formula  system  functional  energy relative to the unstrained cell [meV/atom]  mean in-plane stress, positive in tension [N/m]
WMoSe4  two-dimensional (2D) nanosheet, strained +1% along both in-plane axes  MACE-MPA-0 (machine-learned potential)  2.990  1.462